DFT results

monoclinic Mg2BN2Cl in C2/c by HSE06 → calculated band gap 4.78 eV
orthorhombic Y8Si11(010) in Imm2 by r2SCAN → surface energy 1.09 J/m²
tetragonal GaHg2AgSe4(001) in I-42m by r²SCAN+rVV10 → ionization energy 5.49 eV
Hf2Ge in I4/mcm, (211) surface by PBEsol → work function 4.23 eV
rhombohedral TaHfC2 in R-3m by r2SCAN → formation energy -0.93 eV per atom
ZrMoN in P4/nmm, interstitial O by r2SCAN → binding energy of one added O atom 1.82 eV, volume that one added O atom takes up 5.5 Å³, change of the cell's net moment with one O atom added 0.00 μB
La2S3 in Pnma by r²SCAN+rVV10 → formation energy -2.54 eV per atom; vs experiment: formation enthalpy -1184.1 kJ/mol (rhomb, 298 K)
Y2Pd5Zn5 in Pmmm, (012) surface by r2SCAN → surface energy 1.36 J/m²
monoclinic NbZr5C5 in C2/m by PBEsol → volume 13.5 Å³ per atom
cubic SmHO in F-43m by r2SCAN (remark: 4f moments left out) → magnetic moment 0.00 μB per atom
H-LaBO3 in P21/m, (11-1) surface by r2SCAN → surface energy 0.64 J/m²
orthorhombic SnAu2SrS4(001) in I222 by r2SCAN → surface energy 0.07 J/m²
BaSr2MgSi2O8 in P-3m1 by HSE06 → complexity factor of the electrons in HSE06 1, electron mass in HSE06, in the lightest direction 0.39 mₑ, electron mass in HSE06, in the heaviest direction 0.49 mₑ, least vertical distance from the electrons' band to the next, near its edge, in HSE06 0.61 eV, assured complexity factor of the electrons in HSE06 1, assured density-of-states mass of the electrons in HSE06 0.41 mₑ
La3Pd5Si in Imma by r2SCAN → bulk modulus 91 GPa
CdCN2 in R-3m by PBEsol → magnetic moment 0.00 μB per atom
tetragonal UNa2GeO6(112) in P42/m by r²SCAN+rVV10 → semilocal electron affinity 4.19 eV, semilocal ionisation energy 6.89 eV
hexagonal RuNi3Sc2(10-10) in P63/mmc by r2SCAN (remark: on (10−10), with the saddle 0.88 eV below the gas) → barrier to splitting gaseous H2S in r2SCAN 0.00 eV
scheelite-type zirconium orthogermanate by r2SCAN → density 6.02 g/cm³, energy above competing phases -15 meV/atom, cohesive energy 6.29 eV/atom
ZnZr4N3 in P63/mmc, (10-10) surface by r2SCAN → work function 2.88 eV
trigonal Pd6S in P-31c by RPBE (remark: −2.26 eV on another face) → adsorption energy of O less that of OOH by RPBE -2.85 eV
orthorhombic CrBaF5 in P212121 by r²SCAN+U → largest atomic moment 2.38 μB, magnetisation 0.00 T, lead of parallel spins over the best other order -1 meV per magnetic atom
triclinic Cd8Mg3BaTe12 in P1 by HSEsol → calculated least direct gap 1.81 eV, calculated band gap with spin-orbit coupling 1.54 eV, density 5.28 g/cm³, energy above competing phases 56 meV/atom
D019 SnNi3 by PBEsol → bulk modulus 191 GPa
tetragonal VZrGe(001) in I4/mmm by the study of adsorption in HSE06 (starting from r²SCAN's structures) → adsorption energy of H by HSE06 -0.63 eV, adsorption energy of OH by HSE06 -1.802 eV, adsorption energy of H less that of OH by HSE06 1.17 eV
cubic MoGe in P213 by r2SCAN → density 9.12 g/cm³, energy above competing phases 73 meV/atom, cohesive energy 4.83 eV/atom, states at Fermi level 0.67 per eV per atom
Ti3Rh2In3 in P-62m, (10-10) surface by r2SCAN → work function 4.27 eV
Bi3ScS6 in R-3, (11-20) surface by band alignment in G0W0 (on r²SCAN's bands) → ionisation energy by G0W0 6.18 eV, electron affinity by G0W0 at the most stable face 3.77 eV
U8CuSb8Te7 in I4mm by r²SCAN+rVV10 → magnetic moment 0.93 μB per atom
cubic germanium monotelluride(100) by r2SCAN → adsorption energy of whole CH4 in r2SCAN -0.15 eV
Bi2MgTiO6 in P21/c by HSE06 → calculated least direct gap 3.58 eV, calculated band gap with spin-orbit coupling 2.94 eV
hexagonal Ta3CrS6 in P6322 by r2SCAN → shear modulus 74 GPa, Young's modulus 175 GPa
Ta4N5 in I4/m, (130) surface by PBEsol → surface energy 1.65 J/m²